Within r2SCAN, Hf$_4$Fe$_2$In$_5$ (space group P2/m) is found to have a calculated density of 10.52 g cm⁻³, a formation energy with respect to competing phases of 7 meV/atom, an E$_{coh}$ of 4.50 eV atom⁻¹ and a DOS at E$_F$ of 0.40 per eV per atom.
A (1 1 0)-oriented surface of MgGa$_2$GeN$_4$ (space group Pmn2$_1$) was studied in r2SCAN, where its specific surface energy equals 1.73 J m-2.
KNb$_6$Se$_8$ (space group P-6) was studied in r2SCAN, where its electrical resistivity due to phonon scattering at room temperature in the direction of highest conductivity, calculated with r²SCAN equals 105.05 micro-ohm cm, its maximum-to-minimum directional resistivity ratio from the r²SCAN functional equals 56.52, its Ziman resistivity ρ$_e$-ph at T = 77 K (r²SCAN) equals 62.45 micro-ohm cm, its temperature coefficient of the phonon-limited resistivity at room temperature in r2SCAN equals 0.346 % per K, its τ$_{Drude}$ (300 K, r2SCAN) equals 4.0 fs and its unscreened plasma frequency ω$_p$ from the r²SCAN functional equals 1.99 eV.
La$_3$AlSi$_2$ (space group Cmcm) was studied in r²SCAN+rVV10, where its calculated density equals 5.17 g cm⁻³, its formation energy with respect to competing phases equals 2 meV/atom, its E$_{coh}$ equals 5.07 eV atom⁻¹ and its DOS at E$_F$ equals 0.39 per eV per atom.
Within Boltzmann equation in r²SCAN, with Na's mass set to 6.9, scheelite-type NaSmMo$_2$O$_8$ (space group I-4) (temperature: 300, mass of: Na, mass: 6.9) is found to have a relative coherence contribution to the lattice thermal conductivity at room temperature (BTE, r2SCAN, one element's mass changed) of 10.97 %, a r2SCAN BTE 4ph share of heat-carrying phonon scattering at room temperature with mass substitution on one element of 5.6 %, a phonon mean free path at 50% cumulative lattice thermal conductivity at room temperature (BTE, r2SCAN, one element's mass changed) of 19.2 nm, a κ$_L$ along a at room temperature (BTE, r2SCAN, one element's mass modified) of 3.17 W/(m K), a κ$_L$ along b at room temperature (r2SCAN, phonon BTE, modified mass for one element) of 3.17 W/(m K) and a lattice thermal conductivity along the c axis at room temperature (BTE, r2SCAN, one element's mass modified) of 2.59 W/(m K).
A (0 0 1)-oriented surface of GdFeO3-type YTiO$_3$ was studied in r2SCAN, where its specific surface energy equals 1.44 J m-2.
Within r²SCAN+DMFT at 600 K with no U on the anions, Ruddlesden-Popper Ba$_2$RuO$_4$ is found to have a DMFT optical spectral weight below 0.5 eV relative to band theory of 76 %, a DMFT luminous transmittance of a 10 nm thick film of 69.7 %, a DMFT-calculated solar-weighted absorptance of the optically smooth metal of 73 %, a DMFT-calculated linear absorption coefficient for 633 nm light of 11.9 per μm, a R(633 nm) from DMFT of 20 % and an energy gap of the paramagnetic phase in the DMFT optical-response calculation of 0.0 eV.
LaCu$_6$Ag$_6$ (space group Immm) was studied in r2SCAN, where its principal plasma energy ratio ħω_p,mid/ħω_p,max equals 0.97, its flat-surface solar absorptance equals 27 %, its visible light transmittance of a film 10 nm thick equals 39 %, its negative of the ratio of the real to the imaginary part of the permittivity at 633 nm equals 1.32, its optical reflectance for 633 nm light equals 75 % and its ΔR between polarizations at 633 nm equals 10 points.
Within r2SCAN, TaGeSi (space group P3$_2$12) is found to have a calculated density of 10.26 g cm⁻³, a formation energy with respect to competing phases of 84 meV/atom, an E$_{coh}$ of 5.78 eV atom⁻¹ and a DOS at E$_F$ of 0.40 per eV per atom.
Within r2SCAN, the (0001) surface of ilmenite-type LiAsO3 (space group R-3) is found to have an ionization energy of 6.74 eV.
InSbS$_3$ (space group Pnma) was studied in AMSET (on r²SCAN's bands), where its photodiode electron mobility μ$_n$ equals 30.1 cm²/(V s) and its hole mobility in the photodiode equals 5.2 cm²/(V s).
Within strained cells' stresses (r²SCAN), Ba$_2$ZnSb$_2$ (space group Ibam) is found to have a P-wave modulus (AMSET input) of 58 GPa.
Within r²SCAN+rVV10, LaSeS (space group P2$_1$/c) is found to have a modulus of elasticity in shear of 42 GPa and a Young's modulus (Y) of 107 GPa.
The (104) surface of MnMoN2 (space group Pbcm) was studied in r2SCAN, where its specific surface energy equals 2.28 J m-2.
Within r²SCAN+rVV10, CaBi2O4 (space group C2/m) is found to have a bulk elastic modulus of 56 GPa.
LaBiF$_6$ (space group Amm2) was studied in r2SCAN (remark: without LO-TO splitting), where its highest phonon wavenumber at q = 0 (without LO–TO splitting) equals 438 cm^-1.
Within PBEsol, with the gap widened to HSE06's, ordered Sc$_{0.5}$In$_{0.5}$N (space group P-4m2) is found to have a high-frequency dielectric constant with the band gap corrected to the HSE06 value of 6.0 and a static relative permittivity ε$_r$ with the bandgap opened to match HSE06 of 11.6.
A (3 3 -1)-oriented surface of CuCdAlTe$_3$ (space group Cc) was studied in r2SCAN, where its specific surface energy equals 0.38 J m-2.
InO (space group I4/mmm) was studied in r²SCAN+rVV10, where its heat of formation equals -1.57 eV atom⁻¹.
Mn$_3$Sn (space group Fm-3m) (double counting: fixed, bands: r2scan, kelvin: 600, wavelength: 5000) was studied in r²SCAN+DMFT at 600 K with a fixed double counting, where its energy gap of the paramagnetic phase in the DMFT optical-response calculation equals 0.0 eV, its R(5000 nm) from DMFT equals 79 %, its DMFT-calculated linear absorption coefficient for 5000 nm light equals 21.7 per μm, its DMFT optical spectral weight below 0.5 eV relative to band theory equals 77 %, its DMFT solar absorptance of a flat surface equals 46.3 % and its daylight transmittance of a 10 nm film of the metal from dynamical mean-field theory equals 27 %. Measurements on Mn3Sn (P63/mmc) find a band gap of 0 eV (a metal, no gap).
Co$_2$GeAs (space group P2$_1$/c) was studied in r2SCAN, where its volume per atom equals 12.9 A^3/atom.
Within r2SCAN, the (110) surface of KAgO (space group I4/mmm) is found to have an ionization energy of 3.51 eV.
Within r2SCAN, Mn$_5$Co$_6$Si (space group Immm) is found to have a modulus of elasticity in shear of 128 GPa and a Young's modulus (Y) of 321 GPa.
Na$_4$Sc$_3$InSi$_8$O$_{24}$ (space group P2) was studied in r2SCAN, where its heat of formation equals -3.03 eV atom⁻¹.